Calculated properties

compound & symmetry & case & theory & remark & result \\
\hline
clean Mo(110) surface & - & reaction [C4H9O3P]H* + MoO2Cl2 → [C4H9O3P]MoOCl2(OH)* at a full inhibitor layer of butylphosphonic acid (bound by BuPO3H2 → PC4H10O3* + ½ H2; 5.9 per nm²), 1.54 nm² cell, gas at 10 Pa & transition-state theory on rev-vdW-DF2//r2SCAN+rVV10 & not checked against measurements; a higher saddle may lie on the way; the adsorbed precursor is ionized, so this holds only at about one per cell; with estimated vibrations & log₁₀ of the net reaction rate per surface site (s⁻¹) at 250 °C, side reactions ignored -25.2; log₁₀ of the net reaction rate per surface site (s⁻¹) at 400 °C, side reactions ignored -19.9; log₁₀ of the net reaction rate per surface site (s⁻¹) at 550 °C, side reactions ignored -16.4 \\
Mg adatom on a free-standing 1T-ZrS$_2$ monolayer containing a single top-layer S vacancy & - & - & rev-vdW-DF2 on r2SCAN+rVV10 geometries & not checked against measurements & crossing barrier from the upper face to the lower face, with the landed adatom as initial state 2.05 eV; penetration barrier from below, relative to the landing site 1.96 eV \\
β-Ga$_2$O$_3$ & No. 12 & Mg–H complex (Mg$_{\mathrm{Ga}}$–H$_{\mathrm{i}}$), charge 0, on the Ga site with 6 O at 1.94 to 2.07 Å, atom: O with 2 Ga at 1.80 to 1.91 Å and 1 Mg at 2.00 Å, 2.0 Å from the defect & r2SCAN & - & ground-state q$_{Bader}$(O) -1.35 e; shift in the QTAIM atomic charge of O from its value in the defect-free crystal -0.05 e \\
gas-phase ion-pair formation e⁻ + ZnCl(iPr-amd) → ZnCl⁻ + iPr-amd⁺ (rearranged) + e⁻ & - & iPr-amd: N,N'-diisopropylacetamidinato & B2GP-PLYP-D3(BJ)//ωB97X-D3(BJ) & not checked against measurements & thermodynamic threshold (T = 0 K) 7.23 eV \\
bare β-Si3N4(0001) & - & O atom (in O2; bonded to O, and to N of the surface) of reacted O3 (split into O (on Si) and O2 (on N and Si)), coverage 0.67 per nm² & r2SCAN on r2SCAN+rVV10 geometries & the surface is metastable, as it has a lower form; other products may be lower; less sure, as electrons probably drifted into a level that the hole pulls down & net Bader charge of the core-ionized oxygen atom, core-hole charge included -0.16 e; Bader electron gain ΔN of the adsorbate in response to core ionization (overestimates the transferred charge) 0.87 \\
AlIr & No. 221 & - & PBEsol on rescaled r2SCAN geometries & not checked against measurements & bulk ballistic G/A along [1$\bar{2}$1] (T = 300 K) 0.326 ×10¹⁵ S/m² \\
elementary step BN(ads) → B(ads) + N(ads) on the Si-terminated (011) surface of MnP-type RhSi (axes b < a < c) & - & - & rev-vdW-DF2 & this method missed its lab check & activation barrier relative to the adsorbed reactant 2.79 eV \\
isolated neutral Co–Hf atom pair & - & lowest electronic state found & scalar-relativistic r2SCAN & - & HOMO energy at 0.3 Å -5.12 eV; HOMO energy at 0.35 Å -6.60 eV; HOMO energy at 0.4 Å -5.49 eV; HOMO energy at 0.45 Å -4.88 eV; HOMO energy at 0.5 Å -4.47 eV; HOMO energy at 0.6 Å -3.72 eV \\
Au & No. 225 & substitutional Zn on the Au site at the (111) intrinsic stacking fault & r2SCAN (VASP) & this method missed its lab check & change in fault energy per 1% of sites, estimated for a dilute random solid solution -1.8 mJ/m² \\
an N dangling bond (backed by two Si) near the interface of SiO2 on Si3N4 (model 2) & - & 0.9 Å into the amorphous Si3N4 from interface 2 & HISS & one site in one model; one charge is only metastable; the glass itself may hold the carrier; the defect moves or rebonds away from this site; the same calculation in HSE06 missed its lab check & thermodynamic transition level ε(+1/0) relative to the valence band maximum of amorphous Si$_3$N$_4$ -0.03 eV \\
zinc blende SiC & - & N–vacancy complex (N$_{\mathrm{Si}}$–V$_{\mathrm{Si}}$), in the lowest form on its migration path & PBEsol & a rival form or path lies close; not checked against measurements & lowest of the three principal elastic dipole components, charge -1, Fermi level pinned to the VBM (positive = lattice dilation) -20.1 eV; middle eigenvalue of the elastic dipole tensor, charge state -1, E$_F$ at the valence band maximum (positive for lattice expansion) -18.8 eV; most positive principal value of the elastic dipole tensor for charge state -1, Fermi level pinned at the VBM (positive for an expansive defect) -5.3 eV \\
benzotriazole adsorbed on Si(100)-(2×1), with one H on each dimer atom & - & coverage 0.85 per nm², intact & rev-vdW-DF2//r2SCAN+rVV10 & not checked against measurements & electronic adsorption energy ΔE$_{ads}$, exothermic negative -0.40 eV \\
the aqueous conversion of [YF2(H2O)6]⁺ (dodecahedral, singlet) to [YF2(H2O)5]⁺ (pentagonal bipyramidal, singlet) & - & balanced by liquid water & r2SCAN-D4/SMD//B3LYP-D4 with no outer waters & not checked against measurements & Gibbs energy change under standard-state conditions at 25 °C 2.3 kJ mol⁻¹ \\
reaction Al(C2H5)(acac)* → Al(acac)* + C2H5* on Al-terminated θ-CuAl2(001) & - & acac: acetylacetonate & harmonic transition-state theory on RPBE//rev-vdW-DF2 & the surface itself rearranges & base-10 logarithm of the per-site reverse rate constant in s⁻¹ at 300 °C and unit coverages 10.6 \\
zinc blende GeSi & - & Sr on the Si site (Sr$_{\mathrm{Si}}$) & r2SCAN with HSE06 band edges & a charge may not be stable; not converged with the cell's size & ε(−/2−) − E$_v$ 0.90 eV; E$_c$ − ε(−/2−) 0.19 eV \\
clean Ru(0001) surface & - & reaction Ru(EtCp)(dmpd) → C14H19Ru* + H* (by C-H scission; Ru(EtCp)(dmpd) = (2,4-dimethylpentadienyl)(ethylcyclopentadienyl)ruthenium) at a full inhibitor layer of aniline (bound by aniline → C6H6N* + ½ H2; 1.9 per nm²), 1.57 nm² cell, gas at 10 Pa & transition-state theory on optB88-vdW//r2SCAN+rVV10 & not checked against measurements; with estimated vibrations & activation energy for reaction out of the adsorbed state from the Arrhenius equation at 250 °C 0.40 eV; decadic logarithm of the rate coefficient in s⁻¹ for reaction out of the adsorbed state at 250 °C 10.1; base-10 logarithm of the reverse rate coefficient in s⁻¹ at 250 °C 7.1; log10 of the reactive sticking coefficient at 250 °C 0.0 \\
amorphous InGaZnO_x (In/Ga/Zn molar ratio 4/1/1) & - & O atom (bonded to 4 In at 2.10 to 2.27 Å), defect-free, quenched sample 2 & r2SCAN & such values missed their lab check; a learned potential made the glass & oxygen-17 quadrupolar coupling C_Q 2.48 MHz; asymmetry η$_Q$ of the quadrupole coupling tensor 0.59 \\
AlRu & No. 221 & Ru vacancy (V$_{\mathrm{Ru}}$) & r2SCAN & not checked against measurements; uses lower magnetic states in which it wasn't relaxed & ΔV$_m$ 3.4 Å³; Vineyard attempt frequency 1.1 THz; imaginary mode frequency at the transition state (absolute value) 3.0 THz \\
low-density amorphous InGaZnO$_4$ (5.53 g/cm³) & - & H atom (neighbours Ga at 1.67 Å (which has 4 O), In at 2.00 Å (5 O); nearest O at 2.46 and 2.53 Å) at an O vacancy holding one H (charge 0; as H on metal; the missing O was bonded to 3 In and 1 Ga; nearest metals Ga at 1.9 Å, In at 2.3 Å, In at 2.5 Å, In at 2.8 Å and In at 2.9 Å) & LAK on r2SCAN geometries & not checked against measurements; a learned potential made the glass; this form is never the stable one in HSE06 & ¹H a$_{iso}$ 20.7 MHz; smallest-magnitude principal value of the ¹H hyperfine tensor 18.9 MHz; intermediate-magnitude principal value of the ¹H hyperfine tensor 19.8 MHz; ¹H hyperfine coupling tensor principal component (largest in magnitude) 23.5 MHz \\
HCHO on Al/Co-terminated CoAl(110) & - & - & rev-vdW-DF2 & - & shortest interfacial C–Co bond, adsorbate C to surface Co 2.01 Å; shortest interfacial C–Al bond, adsorbate C to surface Al 2.51 Å; shortest interfacial H–Co bond, adsorbate H to surface Co 1.64 Å; shortest interfacial O–Al bond, adsorbate O to surface Al 1.92 Å; shortest interfacial O–Co bond, adsorbate O to surface Co 2.01 Å; r$_{max}$(C–H), adsorbate-internal bonds 1.23 Å \\
vitreous GeO$_2$ & - & reaction Ge-O + HF → Ge-F + H-O of one molecule with one Ge-O bond, at one 1.76 Å bond picked as typical, with the attacked Ge bonded to O at 1.75, O at 1.76, O at 1.77 and O at 1.77 Å, and the leaving O to 2 Ge at an angle of 126° to the bond, at the transition state & r2SCAN+rVV10 & a learned potential made the glass; the attacked bond doesn't fully break & wavenumber of the imaginary mode with the remaining glass immobilised 518 cm⁻¹; interatomic distance from the attacked Ge center to the leaving-group O 1.92 Å; internuclear distance r between the attacked germanium and the fluorine of the attacking molecule 2.03 Å; internuclear distance r from the transferred H to the F of the attacking molecule 1.17 Å; distance between the leaving O and the transferred H 1.21 Å \\
SiH4 adsorbed on hydroxylated monoclinic HfO2(-111), with 2.3 terminal OH, 2.3 bridging OH and 2.3 H2O per nm² & - & coverage 0.76 per nm², intact & ωB97M-V//r2SCAN+rVV10 & not checked against measurements & electronic adsorption energy ΔE$_{ads}$, exothermic negative -0.41 eV \\
La-doped polar orthorhombic (Pca2_1) ZrO$_2$ with La on 6.25% of cation sites, compensating vacancies on 1.56% and uncompensated vacancies on 1.56% of the O sites & - & stress-free, one quasi-random Zr30La2O62 cell, uniform polarization reversal with the polar and spacer layers swapping roles & r2SCAN & not checked against measurements & polarization switching barrier 42.2 meV per formula unit; energy of the switched state relative to the initial state, with the dopant sites unchanged 29.0 meV per formula unit; spontaneous polarisation along c, taken as half the switched charge 43.4 μC cm⁻² \\
gaseous PtF & - & - & PBE0-D3(BJ) & - & d(Pt-F), centre to ligand 1.880 Å; intrinsic atomic orbital charge on the central Pt 0.55 e; Q$_{Bader}$ of the central Pt 0.57 e \\